First-principles data

- hexagonal Ba$_3$SrNb$_2$O$_9$ [P6$_3$/m, no. 176]: r2SCAN ρ$_{calc}$ 5.56 g/cm^3, formation energy with respect to competing phases -28 meV atom⁻¹, E$_{coh}$ 6.27 eV atom⁻¹
- Rb3K3Ag2O2 [R-3m]: r2SCAN+rVV10 ρ$_{calc}$ 3.30 g/cm^3, formation energy with respect to competing phases 110 meV atom⁻¹, E$_{coh}$ 2.33 eV atom⁻¹
- KFeS2 [C2/c]: r2SCAN ρ$_{calc}$ 2.64 g/cm^3, formation energy with respect to competing phases -62 meV atom⁻¹, E$_{coh}$ 3.90 eV atom⁻¹ [measured: density = 2.563 g/cm³]
- Si2NCl5 [P-1]: r2SCAN+D4 ρ$_{calc}$ 2.00 g/cm^3, formation energy with respect to competing phases 29 meV atom⁻¹
- orthorhombic LuHO [Pnma, no. 62]: r2SCAN+rVV10 ρ$_{calc}$ 9.59 g/cm^3, formation energy with respect to competing phases 51 meV atom⁻¹, E$_{coh}$ 5.72 eV atom⁻¹
- KCuF4 [I4/mcm]: r2SCAN ρ$_{calc}$ 3.23 g/cm^3, formation energy with respect to competing phases 43 meV atom⁻¹, E$_{coh}$ 3.53 eV atom⁻¹
- CoBeP [Pnma]: r2SCAN ρ$_{calc}$ 5.18 g/cm^3, E$_{coh}$ 4.29 eV atom⁻¹, total density of states (TDOS) at E$_F$ 0.29 per eV per atom
- rock salt YTe [Fm-3m, no. 225]: r2SCAN ρ$_{calc}$ 6.14 g/cm^3, formation energy with respect to competing phases 36 meV atom⁻¹, E$_{coh}$ 4.71 eV atom⁻¹, total density of states (TDOS) at E$_F$ 0.57 per eV per atom